Computed values

Task: estimate the HSE06 on r²SCAN+rVV10 geometries result for a free-standing (111) slab of polar orthorhombic (Pca21) ZrO2 with 2 cation layers (polar axis along c, 4 H2O adsorbed on each surface per 46 Å² cell) (remark: not checked against measurements; some molecules are loosely bound and turn easily; sensitive to the arrangement of H; the k-mesh can miss a band edge).
Answer: electron affinity E_vac − EC (bulk EC, surface with positive bound polarization charge) 0.99 eV and depth of the bulk conduction band minimum below the vacuum level of the negative polar face 1.37 eV

Task: estimate the PBE0-D3(BJ)//ωB97X-D3(BJ) result for the gas-phase ion-pair formation e⁻ + MnF → Mn⁺ + F⁻ + e⁻ (remark: not checked against measurements).
Answer: thermochemical reaction threshold ΔE(0 K) 8.64 eV

Task: estimate the ωB97M-V//ωB97X-D3(BJ) result for the gas-phase dissociation SnCl2(py)⁻ → SnCl(py)⁻ + Cl (py: pyridine) (remark: not checked against measurements; a ground state's spin is unsure; spin-contaminated).
Answer: reaction energy for dissociation at 0 K 4.30 eV

Q: What does r²SCAN-D4//ωB97X-D3(BJ) give for the gas-phase reaction Si(CH3)3(NHSi(CH3)3) + SiCl(OSiH3)3 → SiCl(CH3)3 + Si(CH3)3(NHSi(OSiH3)3) (second reactant: a molecular model of a chloride; surface modeled: silica) (remark: not checked against measurements; part of the path wasn't followed, so the barrier may be higher)?
A: The activation enthalpy ΔH‡ at 298 K for the singlet pathway from isolated reactants is 79.8 kJ/mol.

Task: estimate the DFT-LDA result for polar orthorhombic (Pca21) Hf0.5Zr0.5O2 with Y on 6.25% of the cation sites and compensating vacancies on 1.56% of the O sites ((111) film at 0% biaxial strain, one quasi-random Hf15Zr15Y2O63 cell, single domain, axis 1 the long one and 3 along the polarization as counted from fluorite) (remark: not checked against measurements).
Answer: C44 85 GPa, C55 85 GPa and C66 121 GPa

Q: What does harmonic transition-state theory on optB88-vdW//rev-vdW-DF2 give for Mo(NH)(OH)Cl2* → Mo(OH)Cl2* + NH* on the Mo/N-terminated β-Mo2N(001) surface (remark: the same calculation in rev-vdW-DF2 missed its lab check on barriers)?
A: The log10(k_rev/s⁻¹) at 300 °C, per site at unit coverages is 4.2.

Q: What does BEEF-vdW on rescaled rev-vdW-DF2 geometries give for Ru substituting for one Si atom at a depth of 5.1 Å in Si-terminated PtSi(011) (unit cell with b < a < c, Ru leaves the site during geometry optimization) (remark: the same calculation in rev-vdW-DF2 missed its lab check on pure metals)?
A: The substitutional formation energy E_form (Ru supplied by solid ruthenium, Si removed to solid silicon) is 2.32 eV.

Q: What does r²SCAN+rVV10 give for a gain peak (mostly the Si-H stretch of SiH bonded to Ge and two Si) in the infrared difference spectrum (after less before, reacting groups only, field normal to the surface, 20 cm-1 line width) of the step SiH4(g) → SiH3* + H* (at the two atoms of one dimer (bare Si and bare Ge)) on Si (001) (2×1 phase, H-capped elsewhere) (cell area 2.4 nm²) (remark: the product may have lower forms)?
A: The harmonic vibrational wavenumber ν̃ is 2154 cm^-1.

Task: estimate the r²SCAN result for an In atom (neighbours O at 2.03, 2.04, 2.07 and 2.31 Å; nearest metal In at 3.18 Å; 2.18 Å from the defect) at an O vacancy (charge +1; the missing O was bonded to 1 In, 1 Ga and 2 Zn; nearest metals Ga at 1.9 Å, In at 2.2 Å, Zn at 2.4 Å, Zn at 2.6 Å and Ga at 3.4 Å) in amorphous InGaZnO4 quenched at 270 K/ps (remark: not checked against measurements; a learned potential made the glass; this method's Ga and In couplings were 30 to 70% too small in two measured radicals; the isotropic part lacks core polarization; this form is never the stable one in HSE06).
Answer: a_iso(¹¹⁵In) 375 MHz, smallest-magnitude eigenvalue of the In-115 hyperfine matrix 357 MHz, ¹¹⁵In hyperfine coupling tensor principal component (intermediate in magnitude) 358 MHz and strongest principal hyperfine coupling to the indium-115 nucleus 412 MHz

Task: estimate the LAK on r²SCAN geometries result for an O atom (bonded to 4 In at 2.13 to 2.29 Å) (the higher in coupling of 2 such) in amorphous In-Ga-Zn oxide (In:Ga:Zn = 4:1:1) (defect-free, quenched sample 4) (remark: such values missed their lab check; a learned potential made the glass).
Answer: ¹⁷O quadrupolar coupling constant C_Q 1.08 MHz

Q: What does PBE0-D3(BJ)/SMD//B3LYP-D4 give for neutral Ga–O bond hydrolysis in GaF2(H2O)–OGa(OH)2(H2O) (Ga2O3 cluster model) in water (neat H₂O, hydrolytic route, 3 added explicit H₂O) (remark: this method missed its lab check; includes the metal's uptake of water; the metal may hold too few waters; forms with a further bridge, which can be much lower, were left out)?
A: The Gibbs free energy of the reactant complex relative to the separated reactants at 25 °C is -17.9 kJ/mol, the ΔGTS relative to the free reactants for Ga–O bond scission at 25 °C is 14.3 kJ/mol and the ΔG of the product complex vs. separated reactants (25 °C) is -10.2 kJ/mol.

Q: What does detailed balance with unit sticking on r²SCAN+rVV10//rev-vdW-DF2 give for cyclo[CH(CH(CH3)2)CH2CH2CH(CH3)CH2CH2] adsorbed on Ru(0001) (remark: the same calculation in rev-vdW-DF2 missed its lab check on binding energies)?
A: The base-10 logarithm of the desorption rate constant in s⁻¹ at 200 °C is 1.7, the base-10 logarithm of the desorption rate constant in s⁻¹ at 300 °C is 4.4 and the base-10 logarithm of the desorption rate constant in s⁻¹ at 400 °C is 6.2.

Q: What does GGA-PBEsol give for Mn on W's site in W in Im-3m (remark: a doubtful electronic state)?
A: The local moment of the impurity atom is 2.0 Bohr magnetons and the ΔM_tot (defective minus pristine cell) is 2.2 Bohr magnetons.

Q: What does r²SCAN+rVV10 give for the reaction Si-O + H2O → Si-OH + H-O of one molecule with one Si-O bond in amorphous Si2N2O (at one 1.63 Å bond picked for a low transition state, with the attacked Si bonded to 3 O and 1 N, and the leaving O to 2 Si at an angle of 120° to the bond) (remark: this method missed its lab check on reaction energies; a learned potential made the glass; the attacked bond doesn't fully break)?
A: The reaction energy relative to the gas-phase molecule and the pristine glass (negative = exothermic) is -0.76 eV.

Q: What does r²SCAN give for a vacancy on the zirconium sublattice in monoclinic HfO4Zr in Pc, #7 (ferroelectric orthorhombic phase with alternating (001) planes of Hf and Zr, q = -4) (remark: such values missed their lab check, which had only other elements)?
A: The initial-state chemical shift of the Zr 3d binding energy with respect to the defect-free host, averaged over 2 atoms located 3.5 Å from the center of the defect is -0.79 eV and the Zr 3d EB(defective) − EB(pristine) in the initial-state picture for an atom 3.7 Å from the defect centre is -0.86 eV.

Q: What does r²SCAN+rVV10 give for a Cl atom (in Cl3Ti; bonded to Ti, and to Ru of the surface; one of 3 alike) of reacted TiCl4 (split into Cl3Ti (on Al and Ru) and Cl (on Al and Ru)) on clean RuAl(110) slab (1.00 nm⁻² coverage) (remark: other products may be lower)?
A: The r(Cl-Ti) is 2.36 Å, the distance from adsorbate Cl to the bonded surface Ru atom is 2.55 Å and the height above the topmost non-hydrogen atom of the adsorbate-free surface is 2.6 Å.

Q: What does rev-vdW-DF2 give for Te substituting for W in free-standing monolayer 2H-WTe2?
A: The stable charge state at midgap Fermi level is 0.00 e.

Task: estimate the HSE result for wurtzite-type Ga0.75Sc0.25N with charge-balanced vacancy concentrations of 2.08% on the cation sublattice and 2.08% on the N sublattice (zero external stress, random alloy modelled by one Ga35Sc12N47 SQS) (remark: this method missed its lab check).
Answer: calculated electronic band gap (counting any defect levels) 2.19 eV

Task: estimate the HSE result for C interstitial near SiO2 on polar-face 4H-SiC (0.6 Å into the amorphous SiO2 from interface 2, the C face, (000-1), of 4H-SiC against SiO2, bonded to 1 C + 2 O at charge +2, bonded to 1 C + 1 H + 1 O + 1 Si at charge -2) (remark: one site in one model; one charge is only metastable; includes a wider rearrangement of the stack; this method missed its lab check).
Answer: E_vert(-1 → 0) − EV in 4H-SiC 2.78 eV, energy gained by relaxing the defect in charge state 0 from the geometry of charge state -1 0.82 eV and ΔQ (0/-1) 2.5 amu^½ Å

Task: estimate the HSE06-D3(BJ)//r²SCAN+rVV10 result for the etch step *TiF2 + *O + HF(g) + H2O(g) → *TiF2-F + *O-H + H2O(g) (HF splitting its H-F bond over TiF2 and O, with H2O as the proton's relay) on fluorinated anatase TiO2(101), with 5.2 terminal F and 5.2 bridging F per nm² (1.16 nm² surface cell) (remark: not checked against measurements; a higher saddle may lie on the way; the product is barely a minimum; the saddle covers only a later part of the step; the saddle covers only part of the step).
Answer: activation energy of the reverse reaction, measured from the adsorbed products 0.02 eV

Task: estimate the PBEsol ΔSCF on r²SCAN+rVV10 geometries result for a surface Al atom (bonded to 6 Ni and Al, and to 2 F of the adsorbate; 0.3 Å above the adsorbate-free surface's top heavy atom) beside reacted SF4 (split into S (on Al and Ni), 2 × F (on Al and Ni) and 2 × F (on Al)) on bare NiAl(110) (coverage 1.08 per nm²) (remark: its lab check passed, but had no case like this; its calibration, in a metal, may not carry over; other products may be lower).
Answer: Al 2p3/2 BE (vs. EF, one-point calibration to experiment) 73.35 eV

Q: What does RPBE//rev-vdW-DF2 give for the reaction Rh(acac)(cod)* → Rh(CH3C(O)CHC(CH2)O)(cod)* + H* on Rh(111) (acac: acetylacetonate, cod: 1,5-cyclooctadiene) (remark: the reactant is unbound in this method, so this means little)?
A: The reaction barrier measured from the adsorbed reactant is 0.55 eV.

Q: What does HSE give for polar orthorhombic (Pca21) HfO2 with Y on 12.5% of the cation sites, Ce on 6.25% of the cation sites and compensating vacancies on 3.12% of the O sites (stress-free, one quasi-random Hf26Y4Ce2O62 cell, single domain, axis 1 the long one and 3 along the polarization as counted from fluorite) (remark: not checked against measurements; the polar phase is strongly distorted)?
A: The C11 is 341 GPa, the C22 is 411 GPa, the C33 is 401 GPa, the C23 is 132 GPa, the C13 is 104 GPa and the C12 is 124 GPa.

Task: estimate the DLPNO-CCSD(T)/CBS//B3LYP-D4 plus ωB97M-V/SMD solvation result for Si-H bond breaking by aqueous OH⁻ etchant on silicon (Si(SiH3)2(OH)-H cluster model) (plus 3 explicit H2O, etchant conc. 1 M, proceeding associatively) (remark: this method missed its lab check).
Answer: Gibbs free energy of the reactant complex relative to the separated reactants at 25 °C -16.2 kJ/mol, Gibbs energy of activation Δ‡G for TS1 measured from the isolated reactants (formation of the Si-O bond, 25 °C) 45.2 kJ/mol, ΔG of the adduct intermediate with respect to the separate reactants at 25 °C 18.5 kJ/mol, Gibbs free energy of TS2 (Si–H cleavage and 2 H transfers) relative to the separated reactants at 25 °C 51.1 kJ/mol and ΔG of the product complex vs. separated reactants (25 °C) -85.0 kJ/mol

Q: What does RPBE on r²SCAN+rVV10 geometries give for single Al atom on free-standing graphene with a six-atom vacancy (one ring removed) whose 6 edge atoms are each terminated by one H (remark: the same calculation in r2SCAN+rVV10 missed its lab check)?
A: The depth of the deepest binding site below the free-atom energy (positive if bound) is 0.89 eV, the penetration transition-state energy vs. free atom is 0.76 eV, the relative energy of the deepest site (zero: adatom on pristine sheet) is -0.24 eV and the energy relative to an adatom on the pristine sheet at the transition state for passing through is 1.41 eV.

Task: estimate the PBEsol (partly with r²SCAN force constants) + T-matrix and Boltzmann transport result for a silicon atom occupying a gallium lattice site in GaP (1E20 defects/cc, defect charge +1, free-carrier scattering off) (remark: the same calculation in r2SCAN missed its lab check on dopants that give free carriers; the defect's scattering is probably a little low).
Answer: mean defect scattering rate of 0.5 THz phonons 0.0049 ns⁻¹, mean defect scattering rate of 1 THz phonons 0.089 ns⁻¹, mean defect scattering rate of 1.5 THz phonons 0.57 ns⁻¹, mean defect scattering rate of 2 THz phonons 2.8 ns⁻¹ and mean defect scattering rate of 3 THz phonons 31 ns⁻¹

Q: What does PW6B95-D3(BJ)//ωB97X-D3(BJ) give for the gas-phase ligand exchange RuCp2 + AlCl3 → RuCpCl + AlCpCl2 (remark: not checked against measurements)?
A: The ΔrH(298 K) is 236.5 kJ/mol.

Q: What does PBEsol ΔSCF on HSE06 geometries give for a Si atom (bonded to 4 O at 1.62 to 1.64 Å; 5.4 Å from the defect's centre; 4.0 Å into the amorphous SiO2 from the interface) at interstitial H (charge +1; 4.7 Å into the amorphous SiO2 from the interface) in a stack of SiO2 on Si(001) under 1.5% biaxial tension (remark: atoms' shifts narrowly missed their lab check; one small model of the interface; the frozen core made Si's shifts 12% too large in test molecules)?
A: The Si 2p chemical shift relative to the same atom in the absence of the defect is 0.48 eV, the contribution of initial-state effects to the silicon 2p XPS shift compared with the same atom without the defect is 0.49 eV and the final-state contribution to the Si 2p core-level shift relative to the same atom without the defect is -0.01 eV.

Task: estimate the r²SCAN result for N on Si's site in beta-Si3N4 in P63/m (net spin 0 μB at charge +1 and 1 μB at charge 0) (remark: this method missed its lab check).
Answer: (0/+) donor level above the valence band 0.43 eV and (0/+) donor level below the conduction band 4.56 eV

Q: What does transition-state theory on r²SCAN+rVV10 give for (2,4-dimethylpentadienyl)(ethylcyclopentadienyl)ruthenium adsorbed on a full inhibitor layer of acetic acid (bound by AcOH + OH* → C2H3O2* + H2O; 0.7 per nm²) on methylated amorphous SiO2 as a model for SiOCH, with 2.8 Si–CH3 nm⁻² and 1.4 OH nm⁻² (lateral cell area 1.45 nm², under 10 Pa of gas) (remark: not checked against measurements; one patch of a glass that a learned potential made; the slab may have a lower form; with estimated vibrations)?
A: The common logarithm of the fraction of sites occupied by the intact molecule at equilibrium at 250 °C, disregarding reactions is -9.4.

Q: What does scalar-relativistic r²SCAN give for an isolated Sc⁰–Zn⁰ atom pair (different orbitals for different spins, lowest state found)?
A: The ⟨S²⟩(R = 1.1 Å) is 3.77, the ⟨S²⟩(R = 1.2 Å) is 3.77, the ⟨S²⟩(R = 1.3 Å) is 3.76, the ⟨S²⟩(R = 1.4 Å) is 3.76, the ⟨S²⟩(R = 1.5 Å) is 3.76 and the ⟨S²⟩(R = 1.6 Å) is 3.75.

Task: estimate the transition-state theory on optB88-vdW//r²SCAN+rVV10 result for the reaction [C4H10O3P]* + Ru(chd)(CO)3 → [C4H10O3P]Ru(chd)(CO)2* + CO (Ru(chd)(CO)3 = tricarbonyl(1,3-cyclohexadiene)ruthenium) at a full inhibitor layer of butylphosphonic acid (bound by BuPO3H2 → PC4H10O3* + ½ H2; 5.6 per nm²) on TiN (100), bare (lateral cell area 1.78 nm², under 10 Pa of gas) (remark: not checked against measurements; from a constrained structure, not a true saddle; its electronic state is in doubt; with estimated vibrations).
Answer: Arrhenius parameter Ea for the rate constant from the adsorbed state at 250 °C 8.11 eV and lg(k/s⁻¹) for the reaction starting from the adsorbed state, 250 °C -66.8